TaRb₂SBr₅ in No. 107
functional: PBEsol
remark: without LO-TO splitting
maximum zone-center phonon frequency (no LO-TO splitting): 466 cm-1

AgCu₃ in No. 65
functional: HSE06
formation energy: 0.08 eV atom⁻¹

ordered Mg₀.₆Zn₀.₄O in No. 166
functional: r2SCAN
orientation-averaged phonon thermal conductivity at 300 K: 10.82 W/(m K)
lattice thermal conductivity perpendicular to the c axis at 300 K: 12.56 W/(m K)
κ_L along the c axis at 300 K: 7.344 W/(m K)
direction-averaged lattice contribution to the thermal conductivity at 300 K with every element isotopically pure: 11.14 W/(m K)

Al4P2AsSb in Pmm2, at 1.5 GPa
functional: r2SCAN
unit cell dimension a: 4.001 Å
unit-cell parameter b: 8.014 Å
unit cell dimension c: 5.654 Å
ρ: 3.357 g/cm3
average nearest-neighbor distance ⟨d_NN⟩: 2.421 Å
smallest first-neighbour distance of arsenic: 2.423 Å